Formula	Symmetry	System	Method	Remark	WF [eV]
Li2CaGe	Fm-3m	(110) surface, 6.9 Å film	GGA-PBEsol	doubtful	3.43
(10-10)-oriented Ca<sub>2</sub>Pd<sub>6</sub>Ge<sub>3</sub> surface	No. 189	6.3-Å-thick slab	r2SCAN+SOC	-	3.42
(110)-oriented Mg<sub>4</sub>AgGa<sub>5</sub> surface	No. 123	4.2-Å-thick slab	vdW-DF2	-	3.97
ZrTiCu	-	(110)-cut slab, with a thickness of about 9 Å	HSE	-	3.95
MgAuZn2	I-4m2	(100) surface, 12.2 Å film	HSE	-	4.12
Al2PAs	R-3m	(11-20) surface, 5.4 Å film	GGA-PBEsol	-	4.63
(001)-oriented TaNiGe surface	No. 62	14.2-Å-thick slab	HSEsol	-	4.37
RhCo	C2/m	(001) surface, 8.6 Å film	r²SCAN	doubtful	4.54
(111)-oriented NbW surface	No. 227	7.4-Å-thick slab	HISS	-	3.43
(010)-oriented GaAlAsSb surface	No. 8	10.6-Å-thick slab	r2SCAN+D3(BJ)	-	4.45
(010)-oriented BaAu<sub>2</sub>GeTe<sub>4</sub> surface	No. 23	15.9-Å-thick slab	GGA-PBEsol	-	4.70
SrMgZn<sub>2</sub>Ge<sub>2</sub>	-	(11-20)-cut slab, ~9 Å thick, indexed on the ordered crystal's axes	GGA-PBEsol	-	3.33
(10-10)-oriented TiNi<sub>2</sub>Si<sub>6</sub> surface	No. 164	9.6-Å-thick slab	TM	-	4.85
Mg4In4Sn	I4/mmm	(001) surface, 6.6 Å film	HSEsol	doubtful	4.05
(100)-oriented Ru<sub>3</sub>RhAl<sub>4</sub> surface	No. 139	8.4-Å-thick slab	r²SCAN	-	4.75
(100)-oriented V<sub>2</sub>CoNi<sub>2</sub>Si<sub>4</sub> surface	No. 107	3.8-Å-thick slab	HSE	-	4.49